DFT results

With a mean-field microkinetic model on optB88-vdW//rev-vdW-DF2 (worse than guessing on published processes), we obtain for thermal atomic layer deposition of PtSi on the silicon-terminated PtSi(011) surface (lattice parameters b < a < c) from PtF$_6$ followed by Si$_2$Cl$_6$ and then H$_2$ (doses: 10 Pa for 2 s then 100 Pa for 10 s then 100 Pa for 10 s, with 5 s purges) (remark: this model missed its lab check; saturation is unsure, as dense layers rebuild the surface; no growth of PtSi; that may be false, as this functional puts deposition too far uphill; not yet steady; a gap in growth may be false, as a full layer can jam in the model) a net GPC (Pt, 300 °C) of -0.011 atoms/nm² and a net GPC (Si, 300 °C) of -0.011 atoms/nm².